Calculated properties

crystal & space group & theory & result & experiment \\
\hline
RhPt & R-3m & r²SCAN & mass density 17.05 g/cm3; ΔE vs. competing phases 26 meV per atom; cohesive energy E$_{c}$ 5.56 eV per atom; D(E$_{F}$) 1.64 per eV per atom & - \\
CaNi$_{2}$O$_{4}$ & Pnma & r²SCAN & mass density 5.41 g/cm3; ΔE vs. competing phases -9 meV per atom; cohesive energy E$_{c}$ 4.98 eV per atom; D(E$_{F}$) 0.28 per eV per atom & - \\
ScCoSi$_{3}$ & Cmmm & r²SCAN & mass density 4.15 g/cm3; ΔE vs. competing phases 19 meV per atom; cohesive energy E$_{c}$ 5.12 eV per atom; D(E$_{F}$) 0.42 per eV per atom & - \\
Rb$_{3}$Cu$_{5}$O$_{4}$ & P2$_{1}$/c & r2SCAN+U & mass density 4.27 g/cm3 & - \\
Ga3GeO6 & Ia-3 & r²SCAN & mass density 6.04 g/cm3; ΔE vs. competing phases 229 meV per atom; cohesive energy E$_{c}$ 4.69 eV per atom; D(E$_{F}$) 0.17 per eV per atom & - \\
NaAgZnSiS4 & Pc & r2SCAN+rVV10 & mass density 3.44 g/cm3; ΔE vs. competing phases 13 meV per atom; cohesive energy E$_{c}$ 3.74 eV per atom & - \\
PbNd3Sn3TaO14 & P3121, #152 & r²SCAN & mass density 7.71 g/cm3; ΔE vs. competing phases 12 meV per atom & - \\
InS & P63/mmc & r2SCAN+rVV10 & mass density 4.61 g/cm3; ΔE vs. competing phases 13 meV per atom; cohesive energy E$_{c}$ 3.55 eV per atom & InS (orthorhombic, Pnnm): density 5.2 g/cm³ (298 K) \\
Th$_{2}$Si & I4/mcm & r²SCAN & mass density 9.99 g/cm3; ΔE vs. competing phases 15 meV per atom; cohesive energy E$_{c}$ 6.07 eV per atom; D(E$_{F}$) 0.58 per eV per atom & - \\
ScSbO4 & P21/c & r²SCAN & mass density 5.40 g/cm3; ΔE vs. competing phases -85 meV per atom; cohesive energy E$_{c}$ 5.55 eV per atom & - \\
CaSn$_{4}$Te$_{5}$ & R-3m & r2SCAN+rVV10 & mass density 5.98 g/cm3; ΔE vs. competing phases 27 meV per atom; cohesive energy E$_{c}$ 3.45 eV per atom & - \\
TiCoRuAl & F-43m & r²SCAN & mass density 7.53 g/cm3; cohesive energy E$_{c}$ 5.57 eV per atom & - \\
divanadium trioxide (V$_{2}$O$_{3}$) & Pbcn & r²SCAN & mass density 5.15 g/cm3; ΔE vs. competing phases 48 meV per atom; cohesive energy E$_{c}$ 6.18 eV per atom; D(E$_{F}$) 0.31 per eV per atom & V2O3 (R-3c): cohesive energy 6.21 eV per atom (heats of formation); V2O3 (corundum, R-3c): density 4.87 g/cm³ (given as specific gravity) \\
AgGaAl$_{2}$Sb$_{2}$Te$_{2}$ & P-4m2 & r2SCAN+rVV10 & mass density 5.12 g/cm3; ΔE vs. competing phases 18 meV per atom; cohesive energy E$_{c}$ 3.33 eV per atom & - \\
AgHgAl$_{2}$SbTe$_{3}$ & Pmm2 & r²SCAN & mass density 5.72 g/cm3; ΔE vs. competing phases 42 meV per atom; cohesive energy E$_{c}$ 2.80 eV per atom & - \\
GeIrS & P21/c & r2SCAN+rVV10 & mass density 10.00 g/cm3; ΔE vs. competing phases 17 meV per atom; cohesive energy E$_{c}$ 5.45 eV per atom & - \\